First-principles data

r2SCAN+SOC run on zirconium niobium molybdenum nitride (Zr3Nb2MoN6) [P-6m2], neutral Mo vacancy, 48-atom supercell finished: average DOS within approximately ±0.4 eV of the Fermi level = 0.407 states/eV per atom
DFT-r2SCAN run on francium copper fluoride (Fr2CuF6) [Fm-3m], Cl substitutional on F, site fraction 1/24 (remark: doubtful: the cells may differ in a second way, such as a distortion that only some of them made, so their differences needn't come from the stated change) finished: average DOS within approximately ±0.4 eV of the Fermi level = 0.231 states/eV per atom
DFT-r2SCAN run on Cr2AgS4 [I41/amd], neutral He interstitial, 28-atom cell (remark: doubtful: the cell, or its vacuum, may be too small for this result) finished: average DOS within approximately ±0.4 eV of the Fermi level = 0.260 states/eV per atom, spin polarization around the Fermi energy = 76.21 %, total magnetic moment per cell = 22 μ_B
DFT-r2SCAN run on intermetallic Ir7Ga [Fm-3m], neutral C in an interstitial position, 32-atom supercell finished: average DOS within approximately ±0.4 eV of the Fermi level = 0.748 states/eV per atom